HSE06 gives a F-on-O substitution next to an O-site vacancy (F_O–V_O) in A-lanthanum oxide (charge -3, spin 1, on the O site with 6 La at a mean 2.73 Å and the O site with 4 La at a mean 2.39 Å, about C1 symmetry, nucleus: La with 5 O at 2.36 to 3.12 Å and 1 F at 2.94 Å, 3.84 Å from the atom with the most spin) (remark: hardly checked against measurements for such a metal; the ground state is unsure; the orbital term is left out, and may be large; the isotropic part lacks core polarization) an isotropic ¹³⁹La hyperfine coupling a of 55.3 MHz and an axial ¹³⁹La hyperfine coupling b (A∥ = a + 2b) of 6.86 MHz.